Calculated properties

1. AgZnAsS₄ (I4̄): HSE06+BSE binding energy of the first direct exciton 0.375 eV, lowest dipole-allowed exciton energy 2.559 eV
2. RuIr₄ (R3̄m): r²SCAN mean atomic volume 14.1 A^3/atom